With DFT-HSE06, we obtain for a neutral Si vacancy defect (VSi) in monoclinic In2GeSiO7 (Cm) (cell size N_atoms = 44) a calculated largest Eg near the Fermi energy of 2.407 eV, a calculated electronic gap between occupied and empty levels of 2.407 eV, a total magnetic moment per cell of 2 μB and a largest on-site spin moment of 0.775 μB.